DFT results

Crystal & Symmetry & System & Method & Remark & Result \\
\hline
RbKC2O2 & Cmcm, no. 63 & +3% uniaxial strain along [010], other dimensions held & PBEsol & doubtful & harmonic average of the effective mass of holes over crystal directions 2.631 m_0 \\
C6H18Si2Po & C2/c & - & PET-MAD-S 1.6+D3(BJ) (machine-learned potential) & - & Hill shear modulus 4.19 GPa; E_Hill 10.67 GPa; Poisson's ratio (Hill) 0.272 \\
Cs3Au2I & C2/c, no. 15 & - & HSE06 & - & ΔH_f -0.75 eV atom⁻¹ \\
GaAl2Te3 & C2/m & - & HSE06+D3 & - & mean atomic volume 31.5 A^3/atom \\
Nb3VPt4Si4 & Pm, no. 6 & - & PET-OMat-S (machine-learned potential) & - & Hill shear modulus 85.63 GPa; E_Hill 225.9 GPa; Poisson's ratio (Hill) 0.319; polycrystalline longitudinal elastic wave velocity v_l 5.373 km/s; isotropic aggregate V_S 2.768 km/s; θ_D from the mean sound velocity 373.1 K \\
YScAl4N6 & Pm & +1.2% uniaxial strain along [001] & PBEsol & - & mean atomic volume 10.0 A^3/atom \\
V5In & Cmmm & - & N12 & - & mean atomic volume 14.2 A^3/atom \\
KCO2H & Cmcm, no. 63 & +2% biaxial strain in the (100) plane, other dimensions held & r2SCAN & - & calculated bandgap energy 4.76 eV \\
B4AlP3As2 & Imm2 & - & PBEsol & - & effective mass of electrons 0.47 m_0 \\
TiMoTaO6 & P-31c & - & SevenNet-0 (machine-learned potential) & - & second-order elastic constant C44 63.22 GPa; Poisson's ratio (Hill) 0.333; polycrystalline longitudinal elastic wave velocity v_l 6.088 km/s; isotropic aggregate V_S 3.044 km/s; θ_D from the mean sound velocity 447.4 K \\
Nb4Ni3Rh5 & Pm, no. 6 & - & SevenNet-0 (machine-learned potential) & - & ΔH_f -0.27 eV atom⁻¹ \\
Zr2MnIr2CuAl2 & P-4m2 & - & HSE03 & - & calculated bandgap energy 0.00 eV \\
Ca3SeTe2 & P-3m1, no. 164 & - & PBEsol & - & ΔH_f -1.78 eV atom⁻¹ \\
Mo3S2Se4 & Cm, no. 8 & +2.25% biaxial strain in the (001) plane, other dimensions held & r2SCAN+D3(BJ) & - & mean distance to the closest neighbouring atom 2.459 angstrom; d_min(Se–first shell) 2.521 angstrom; distance from selenium to the furthest atom in its first coordination sphere 2.541 angstrom \\
tetragonal SrCuO2 & - & - & LAK & - & density of states N(E) averaged over approximately E_F ± 0.2 eV 0.174 states/eV per atom; mean Fermi velocity ⟨v_F⟩ 6.864 10⁵ m/s \\
Nb2GaC MAX phase & P63/mmc & +0.5% uniaxial strain along [0001] & HSE06 & - & density of states N(E) averaged over approximately E_F ± 0.2 eV 0.334 states/eV per atom; energy relative to the unstrained structure 0.195 meV per atom; uniaxial stress (+ tensile, − compressive) 1.143 GPa \\